Simulation summary

| Formula | System | Theory | Remark | Result |
|---|---|---|---|---|
| Ta-doped 2H-MoTe2 (P63/mmc) with 2% of Mo sites substituted (2.6×10²⁰ cm⁻³) | layered bulk crystal, periodic neutral dopants, pristine r2SCAN+rVV10 cell, no SOC | r2SCAN on r2SCAN+rVV10 geometries | not checked against measurements | dopant scattering strength for holes 0.10 eV from the band edge at scattering vector 1.08 Å⁻¹, as rms matrix element times cell volume 30 eV Å³ |
| 2H-MoS2 (P63/mmc) with Nb on 3.12% of the Mo sites (5.8×10²⁰ cm⁻³) | bulk layered crystal, periodic array of neutral dopants, at the undoped r2SCAN+rVV10 lattice, no spin-orbit coupling | TASK on r2SCAN+rVV10 geometries | not checked against measurements | dopant scattering strength for holes 0.48 eV from the band edge at scattering vector 0.57 Å⁻¹, as rms matrix element times cell volume 92 eV Å³ |
| InSb:Si (F-43m, N_Si = 4.5×10²⁰ cm⁻³, 3.12% of Sb sites) | neutral dopants in a periodic supercell, lattice constants fixed at the undoped r2SCAN+rVV10 values, without SOC | HSE06 on r2SCAN geometries | not checked against measurements | dopant scattering strength for holes 0.25 eV from the band edge at scattering vector 0.48 Å⁻¹, as rms matrix element times cell volume 31 eV Å³ |
| GaSb:C (F-43m, N_C = 2.7×10²⁰ cm⁻³, 1.56% of Sb sites) | neutral dopants in a periodic supercell, lattice constants fixed at the undoped r2SCAN+rVV10 values, without SOC | r2SCAN | not checked against measurements | dopant scattering strength for holes 0.22 eV from the band edge at scattering vector 0.45 Å⁻¹, as rms matrix element times cell volume 19 eV Å³ |
| Be-substituted SiGe (F-43m, Si-site dopant fraction 6.25%, dopant concentration 1.5×10²¹ cm⁻³) | non-SOC calculation, ordered alloy host at its undoped r2SCAN lattice constants, periodic neutral impurity array | HSE06 on r2SCAN geometries | not checked against measurements | dopant scattering strength for holes 0.36 eV from the band edge at scattering vector 0.80 Å⁻¹, as rms matrix element times cell volume 120 eV Å³ |
| AlP (F-43m) with Zn on 6.25% of the Al sites (1.5×10²¹ cm⁻³) | periodic array of neutral dopants, at the undoped r2SCAN lattice, no spin-orbit coupling | LAK on r2SCAN geometries | not checked against measurements | dopant scattering strength for holes 0.16 eV from the band edge at scattering vector 0.81 Å⁻¹, as rms matrix element times cell volume 86 eV Å³ |
| InSb:Be (F-43m, N_Be = 9.0×10²⁰ cm⁻³, 6.25% of In sites) | neutral dopants in a periodic supercell, lattice constants fixed at the undoped r2SCAN+rVV10 values, without SOC | HSE06 on r2SCAN geometries | not checked against measurements | dopant scattering strength for holes 0.27 eV from the band edge at scattering vector 0.68 Å⁻¹, as rms matrix element times cell volume 11 eV Å³ |
| Ge-substituted BAs (F-43m, As-site dopant fraction 3.12%, dopant concentration 1.1×10²¹ cm⁻³) | periodic dopants in charge state q = 0, undoped lattice parameters from r2SCAN, w/o SOC | HSE06 on r2SCAN geometries | not checked against measurements | dopant scattering strength for holes 0.48 eV from the band edge at scattering vector 0.66 Å⁻¹, as rms matrix element times cell volume 58 eV Å³ |
| γ-InSe (R3m) with As on 6.25% of the Se sites (1.1×10²¹ cm⁻³) | bulk layered crystal, periodic array of neutral dopants, site beside 3 In (in its layer's lower half, along z), at the undoped r2SCAN+rVV10 lattice, site symmetry 3m, no spin-orbit coupling | r2SCAN on r2SCAN+rVV10 geometries | not checked against measurements; another form is close in energy, and other methods may prefer it | dopant scattering strength for holes 0.61 eV from the band edge at scattering vector 0.37 Å⁻¹, as rms matrix element times cell volume 190 eV Å³ |
| BAs (F-43m) with Be on 3.12% of the B sites (1.1×10²¹ cm⁻³) | periodic array of neutral dopants, at the undoped r2SCAN lattice, no spin-orbit coupling | LAK on r2SCAN geometries | not checked against measurements | dopant scattering strength for holes 0.48 eV from the band edge at scattering vector 0.66 Å⁻¹, as rms matrix element times cell volume 60 eV Å³ |
| Si3Ge (space group P-4m2) in which B replaces 0.521% of the Si atoms (1.9×10²⁰ cm⁻³) | ordered alloy, periodic neutral dopants, site beside 4 Si, r2SCAN lattice of the undoped material, site symmetry -42m, SOC not included | TASK on r2SCAN geometries | not checked against measurements; another form is close in energy, and other methods may prefer it | dopant scattering strength for holes 0.08 eV from the band edge at scattering vector 0.40 Å⁻¹, as rms matrix element times cell volume 100 eV Å³ |
| AlAs:Mg (F-43m, N_Mg = 3.4×10²⁰ cm⁻³, 1.56% of Al sites) | periodic dopants in charge state q = 0, undoped lattice parameters from r2SCAN, w/o SOC | TASK on r2SCAN geometries | not checked against measurements | dopant scattering strength for holes 0.13 eV from the band edge at scattering vector 0.48 Å⁻¹, as rms matrix element times cell volume 39 eV Å³ |
| Si-substituted BP (F-43m, P-site dopant fraction 6.25%, dopant concentration 2.7×10²¹ cm⁻³) | periodic dopants in charge state q = 0, undoped lattice parameters from r2SCAN, w/o SOC | LAK on r2SCAN geometries | not checked against measurements | dopant scattering strength for holes 0.48 eV from the band edge at scattering vector 0.98 Å⁻¹, as rms matrix element times cell volume 82 eV Å³ |
| InAlP2(P-4m2):C_P 6.25%, 1.4×10²¹ cm⁻³ | non-SOC calculation, ordered alloy host at its undoped r2SCAN lattice constants, periodic neutral impurity array | r2SCAN | not checked against measurements | dopant scattering strength for holes 0.21 eV from the band edge at scattering vector 0.78 Å⁻¹, as rms matrix element times cell volume 6 eV Å³ |
| Si3Ge (space group P-4m2) in which Be replaces 2.08% of the Si atoms (7.5×10²⁰ cm⁻³) | ordered-alloy crystal, periodically repeated neutral dopant, C2v site next to 2 Si and 2 Ge, fixed undoped r2SCAN cell, no spin–orbit coupling | TASK on r2SCAN geometries | not checked against measurements; another form is close in energy, and other methods may prefer it | dopant scattering strength for holes 0.32 eV from the band edge at scattering vector 0.57 Å⁻¹, as rms matrix element times cell volume 120 eV Å³ |